At the r2SCAN level, Nb2MgSi in No. 100 shows a calculated band gap Eg of 0.0 eV.
According to HSE06, OsSr3LiO6 in No. 15 has a calculated band gap Eg of 2.8 eV.
According to r2SCAN+rVV10, WOSe in No. 156 has a calculated band gap Eg of 1.2 eV.
At the r2SCAN+rVV10 level, Fe2RuPdP4 in P63/mmc shows a calculated band gap Eg of 0.0 eV.